First-principles data

When the reaction O-H* + Hf(NMe2)4 → O-Hf(NMe2)3* + HNMe2 (Hf(NMe2)4 = tetrakis(dimethylamido)hafnium) at a full inhibitor layer of isopropanol (bound by iPrOH + OH* → C3H7O* + H2O; 5.0 per nm²) on non-crystalline HfO2 with 6.7 surface OH groups per square nanometer (in-plane cell area 1.19 nm²) is calculated with rev-vdW-DF2//r2SCAN+rVV10 (remark: not checked against measurements; from a constrained structure, not a true saddle; one patch of a glass that a learned potential made), the transition-state energy referenced to the reactants at infinite separation is 3.74 eV, the activation energy from the adsorbed state is 4.37 eV and the TS energy on the inhibited surface relative to that on the uninhibited surface, each at its best site is 5.41 eV.
We ran r2SCAN+rVV10 on the reaction Ru(EtCp)* + H2 → RuH(EtCp)* + H* (with that H on an atom that held the fragment) on hydroxylated monoclinic ZrO2(-111), with 4.5 bridging OH per nm², carrying the product of O-H* + Ru(EtCp)(dmpd) → O-Ru(EtCp)* + Hdmpd (in-plane cell area 1.33 nm²) (remark: not checked against measurements; a barrierless path may exist; the reference surface relaxed to a lower form; the surface rearranged as it relaxed) and found that its transition-state energy referenced to the reactants at infinite separation is 0.30 eV and its largest on-path barrier, referenced to a local minimum along the path is 0.66 eV.
We ran rev-vdW-DF2//r2SCAN+rVV10 on the reaction MoO2(acac)2 → C10H13MoO6* + H* (by C-H scission; MoO2(acac)2 = bis(acetylacetonato)dioxomolybdenum) at a full inhibitor layer of bis(dimethylamino)dimethylsilane (bound by SiMe2(NMe2)2 → SiC4H12N* + C2H6N*; 1.3 per nm²), less one molecule per cell, on clean (110) facet of W (in-plane cell area 1.48 nm²) (remark: not checked against measurements) and found that its transition-state energy referenced to the reactants at infinite separation is -4.84 eV, its activation energy from the adsorbed state is 0.43 eV, its TS energy on the inhibited surface relative to that on the uninhibited surface, each at its best site is 0.58 eV and its reaction energy from the separated reactants to the adsorbed products is -5.68 eV.
We ran rev-vdW-DF2//r2SCAN+rVV10 on the reaction Co(CO)2* + H2 → CoH(CO)2* + H* (with that H on an atom that held the fragment) on methylated amorphous SiO2 (a model of SiOCH), with 2.8 Si-CH3 and 1.4 OH per nm², carrying the product of O-H* + CoCp(CO)2 → O-Co(CO)2* + CpH (in-plane cell area 1.45 nm²) (remark: not checked against measurements; a structure isn't fully relaxed; one patch of a glass that a learned potential made; the slab may have a lower form) and found that its transition-state energy referenced to the reactants at infinite separation is 0.33 eV and its reaction energy from the separated reactants to the adsorbed products is -0.18 eV.
When the reaction Co(CO)3(NO) → O* + C3CoNO3* at a full inhibitor layer of aniline (bound by aniline → C6H6N* + ½ H2; 4.5 per nm²) on bare TiN(100) (1.78 nm² cell) is calculated with r2SCAN+rVV10 (remark: not checked against measurements), the transition-state energy referenced to the reactants at infinite separation is 1.70 eV, the activation energy from the adsorbed state is 2.01 eV, the TS energy on the inhibited surface relative to that on the uninhibited surface, each at its best site is 3.65 eV and the reaction energy from the separated reactants to the adsorbed products is -0.38 eV.
We ran HSE06-D3(BJ)//r2SCAN+rVV10 on the reaction O-[C4H12NSi]* + Hf(NMe2)4 → O-Hf(NMe2)3* + [C4H12NSi]NMe2 (Hf(NMe2)4 = tetrakis(dimethylamido)hafnium) at a full inhibitor layer of bis(dimethylamino)dimethylsilane (bound by SiMe2(NMe2)2 + H* → SiC4H12N* + C2H7N; 2.8 per nm²) on wurtzite-structure (B4) CoO(0001) with 5.7 bridging OH per nm², standing in for the native oxide of cobalt (in-plane cell area 1.40 nm²) (remark: not checked against measurements; from a constrained structure, not a true saddle; other bonds change too) and found that its transition-state energy referenced to the reactants at infinite separation is 4.22 eV and its activation energy from the adsorbed state is 4.88 eV.
We ran optB88-vdW//r2SCAN+rVV10 on the reaction Ru(EtCp)2 → Ru(EtCp)* + EtCp* (Ru(EtCp)2 = bis(ethylcyclopentadienyl)ruthenium) on bare Cu(110) (1.08 nm² cell) (remark: r2SCAN+rVV10 missed its lab check on barriers; the saddle covers only part of the step) and found that its transition-state energy referenced to the reactants at infinite separation is 0.04 eV.
When the reaction ZnEt2 → C4H9Zn* + H* (by C-H scission; ZnEt2 = diethylzinc) at a full inhibitor layer of butanethiol (bound by BuSH → C4H9S* + ½ H2; 5.9 per nm²), less one molecule per cell, on clean (110) facet of Mo (in-plane cell area 1.54 nm²) is calculated with optB88-vdW//r2SCAN+rVV10 (remark: not checked against measurements; other bonds change too; the top may be a constrained point on the way into the layer), the transition-state energy referenced to the reactants at infinite separation is -0.22 eV and the TS energy on the inhibited surface relative to that on the uninhibited surface, each at its best site is 1.18 eV.
When the reaction [C6H5N]H* + HfCl4 → [C6H5N]HfCl3* + HCl at a full inhibitor layer of aniline (bound by aniline → C6H6N* + H*; 3.6 per nm²) on CoSi2(111) terminating in a Si-Co-Si sandwich layer, without adsorbates (in-plane cell area 1.10 nm²) is calculated with rev-vdW-DF2//r2SCAN+rVV10 (remark: not checked against measurements; from a constrained structure, not a true saddle; the true top may be higher), the transition-state energy referenced to the reactants at infinite separation is 1.10 eV and the activation energy from the adsorbed state is 1.61 eV.
When the reaction [C5H5N]* + Ru(tmm)(CO)3 → [C5H5N]Ru(tmm)(CO)2* + CO (Ru(tmm)(CO)3 = tricarbonyl(trimethylenemethane)ruthenium) at a full inhibitor layer of pyridine (bound by pyridine → pyridine*; 1.9 per nm²), less one molecule per cell, on disordered RuO2 layer on Ru(0001), with 3.8 OH per nm² (a model of ruthenium's native oxide) (1.57 nm² cell) is calculated with optB88-vdW//r2SCAN+rVV10 (remark: not checked against measurements; from a constrained structure, not a true saddle; its electronic state is in doubt; one patch of a glass that a learned potential made; other bonds change too), the transition-state energy referenced to the reactants at infinite separation is 1.50 eV.
We ran ωB97M-V//r2SCAN+rVV10 on the reaction N-H* + Ru(tmm)(CO)3 → N-Ru(CO)3(tmm·H)* (Ru(tmm)(CO)3 = tricarbonyl(trimethylenemethane)ruthenium) at a full inhibitor layer of octylphosphonic acid (bound by OctPO3H2 + NH2* → PC8H18O3* + NH3; 4.3 per nm²), less one molecule per cell, on amorphous Si3N4 with 4.3 NH2 and 4.3 NH per nm² (1.16 nm² cell) (remark: not checked against measurements; a lower path may exist; energies may be too low, as the slab itself rearranged; from a constrained structure, not a true saddle; its edge-sharing tetrahedra may be unusually reactive; one patch of a glass that a learned potential made; the reference layer relaxed to a lower form; the slab has a lower form) and found that its transition-state energy referenced to the reactants at infinite separation is 5.22 eV, its activation energy from the adsorbed state is 6.01 eV and its TS energy on the inhibited surface relative to that on the uninhibited surface, each at its best site is 4.67 eV.
When the reaction O-H* + RuO4 → O-RuO3(OH)* on Si0.5Ge0.5(100) with OH on each dimer's Si and H on its Ge, on alternate sides of the row (in-plane cell area 1.22 nm²) is calculated with r2SCAN+rVV10 (remark: this method missed its lab check on barriers; a lower path may exist; one random arrangement of the alloy), the transition-state energy referenced to the reactants at infinite separation is -0.35 eV.
We ran rev-vdW-DF2//r2SCAN+rVV10 on the reaction O-[C3H9Si]* + WF6 → O-WF5* + [C3H9Si]F at a full inhibitor layer of (dimethylamino)trimethylsilane (bound by SiMe3(NMe2) + H* → SiC3H9* + C2H7N; 2.7 per nm²) on non-crystalline Al2O3 with 7.2 surface OH groups per square nanometer (in-plane cell area 1.11 nm²) (remark: not checked against measurements; one patch of a glass that a learned potential made; the slab has a lower form) and found that its transition-state energy referenced to the reactants at infinite separation is 0.84 eV, its activation energy from the adsorbed state is 1.05 eV, its reaction energy from the separated reactants to the adsorbed products is -1.53 eV and its overall energy change of reaction from isolated reactants to isolated products is -0.96 eV.
We ran rev-vdW-DF2//r2SCAN+rVV10 on the reaction Hf(NMe2)4 → C8H23HfN4* + H* (by C-H scission; Hf(NMe2)4 = tetrakis(dimethylamido)hafnium) at a full inhibitor layer of butyltrihydroxysilane (bound by Si(nBu)(OH)3 → SiC4H11O3* + ½ H2; 5.1 per nm²) on clean (0001) facet of Ru (in-plane cell area 1.57 nm²) (remark: not checked against measurements; from a constrained structure, not a true saddle) and found that its transition-state energy referenced to the reactants at infinite separation is 6.62 eV, its activation energy from the adsorbed state is 7.19 eV and its TS energy on the inhibited surface relative to that on the uninhibited surface, each at its best site is 9.45 eV.
When the reaction MoO2Cl2 → MoO2Cl* + Cl* on hydroxylated hexagonal La2O3(0001), with 10.0 OH per nm² (1.20 nm² cell) is calculated with HSE06-D3(BJ)//r2SCAN+rVV10 (remark: r2SCAN+rVV10 missed its lab check on barriers; a higher saddle may lie on the way; an unconfirmed saddle; other bonds change too; the slab has a lower form; the surface has many forms, and lower ones may exist), the transition-state energy referenced to the reactants at infinite separation is -3.23 eV.
We ran optB88-vdW//r2SCAN+rVV10 on the reaction Ru(EtCp)2 → Ru(EtCp)* + EtCp* (Ru(EtCp)2 = bis(ethylcyclopentadienyl)ruthenium) at a full inhibitor layer of aniline (bound by aniline → C6H6N* + H*; 2.7 per nm²), less one molecule per cell, on pristine NiSi(010) in the Pnma setting, where b is the smallest lattice parameter (in-plane cell area 1.13 nm²) (remark: not checked against measurements; from a constrained structure, not a true saddle; the slab has a lower form) and found that its transition-state energy referenced to the reactants at infinite separation is -0.01 eV and its TS energy on the inhibited surface relative to that on the uninhibited surface, each at its best site is 1.61 eV.
When the reaction Mo(CO)2(NO)* + H2 → Mo(CO)(NO)(H2)* + CO on Cu2O(100) with 5.6 bridging OH per nm² (a model of copper's native oxide), carrying the product of O-H* + Mo(MeCp)(CO)2(NO) → O-Mo(CO)2(NO)* + MeCpH (1.43 nm² cell) is calculated with HSE06-D3(BJ)//r2SCAN+rVV10 (remark: not checked against measurements; a higher saddle may lie on the way; the reference surface relaxed to a lower form; the surface rearranged as it relaxed), the transition-state energy referenced to the reactants at infinite separation is 1.10 eV.
We ran HSE06-D3(BJ)//r2SCAN+rVV10 on the reaction Hf(NMe2)4 → Hf(NMe2)3* + NMe2* (Hf(NMe2)4 = tetrakis(dimethylamido)hafnium) at a full inhibitor layer of (dimethylamino)trimethylsilane (bound by SiMe3(NMe2) + H* → SiC3H9* + C2H7N; 2.8 per nm²), less one molecule per cell, on hydroxylated wurtzite ZnO(0001), with 5.6 bridging OH per nm² (1.44 nm² cell) (remark: not checked against measurements; a lower path may exist; a surface atom is drawn up, over an unknown barrier; from a constrained structure, not a true saddle; the polar slab has an unscreened field; the top may be a constrained point on the way into the layer) and found that its transition-state energy referenced to the reactants at infinite separation is -0.24 eV and its TS energy on the inhibited surface relative to that on the uninhibited surface, each at its best site is 2.83 eV.
When the reaction O-[C3H9Si]* + MoCl5 → O-MoCl4* + [C3H9Si]Cl at a full inhibitor layer of (dimethylamino)trimethylsilane (bound by SiMe3(NMe2) + H* → SiC3H9* + C2H7N; 2.7 per nm²), less one molecule per cell, on amorphous MoO3 with an OH density of 4.1 nm⁻², as a model of native Mo oxide (in-plane cell area 1.46 nm²) is calculated with optB88-vdW//r2SCAN+rVV10 (remark: not checked against measurements; may be too low, as electrons probably enter the slab's coarsely sampled conduction band; one patch of a glass that a learned potential made), the transition-state energy referenced to the reactants at infinite separation is 1.55 eV and the activation energy from the adsorbed state is 2.91 eV.